Q: What does PBE give for rock-salt lithium chloride (Fm-3m, no. 225) (remark: doubtful)?
A: The hole mass (harmonic mean over directions) is 1.155 m_e.

Q: What does PBEsol give for tetragonal K2NbO6Ta (P4/mmm, no. 123) (+2.4% [100]/[001] shear strain) (remark: doubtful)?
A: The hole mass (harmonic mean over directions) is 1.457 m_e.

Task: estimate the PBEsol result for Pb2SnTiO6 (P4mm).
Answer: hole mass (harmonic mean over directions) 0.655 m_e

Task: estimate the PBE result for GeSi2O6 (C2) (+1.5% biaxial strain in the (010) plane, other dimensions held) (remark: doubtful).
Answer: hole mass (harmonic mean over directions) 3.640 m_e

Task: estimate the PBEsol result for orthorhombic Al3As2GaSb2 (Cmm2, no. 35) (ε_biax = +2.4% in the (001) plane).
Answer: hole mass (harmonic mean over directions) 0.103 m_e, energy relative to the unstrained cell 8.125 meV/atom and mean in-plane stress, positive in tension 2.062 GPa

Q: What does PBE give for tetragonal LiAsO2 (lithium metaarsenite) (P4mm, no. 99) (remark: doubtful)?
A: The hole mass (harmonic mean over directions) is 1.119 m_e.

Q: What does PBEsol give for hexagonal GaIn2O6Sc (P-6m2, no. 187) (remark: doubtful)?
A: The hole mass (harmonic mean over directions) is 1.727 m_e.

Task: estimate the AM05 result for beta-AlGaO3 (-3% equibiaxial strain in (001), other strain components zero).
Answer: hole mass (harmonic mean over directions) 2.442 m_e